{"formula": "La2Pd2O7", "sg": "Fd-3m", "xc": "DFT (r2SCAN)", "formation energy [eV per atom]": -2.02}
{"formula": "Pd4Ag3", "sg": "R-3m", "xc": "DFT (r2SCAN)", "formation energy [eV per atom]": -0.06}
{"formula": "CuGa5O8", "sg": "F-43m", "xc": "hybrid DFT (HSE06)", "formation energy [eV per atom]": -1.73}
{"formula": "Li3Rh2Bi2", "sg": "R3m", "xc": "DFT (r2SCAN)", "formation energy [eV per atom]": -0.36}
{"formula": "Sr3(BO3)As", "sg": "P63/mmc", "xc": "DFT (r2SCAN)", "formation energy [eV per atom]": -2.60}
{"formula": "Rh9Te16", "sg": "P2/m", "xc": "r2SCAN+rVV10", "formation energy [eV per atom]": -0.45}
{"formula": "HfHS", "sg": "R-3m", "xc": "r2SCAN+rVV10", "formation energy [eV per atom]": -1.22}
{"formula": "Zn2InSbO6", "sg": "R3", "xc": "DFT (r2SCAN)", "formation energy [eV per atom]": -1.67}
{"formula": "Ca2Zn6Al", "sg": "P-3m1", "xc": "r2SCAN+rVV10", "formation energy [eV per atom]": -0.25}
{"formula": "scandium digermanide (ScGe2)", "sg": "Cmcm", "xc": "DFT-PBEsol", "formation energy [eV per atom]": -0.66}
{"formula": "Sc2SnO", "sg": "Pnma", "xc": "DFT (r2SCAN)", "formation energy [eV per atom]": -1.94}
{"formula": "GeTeCl2", "sg": "Pnna", "xc": "r2SCAN+rVV10", "formation energy [eV per atom]": -0.70}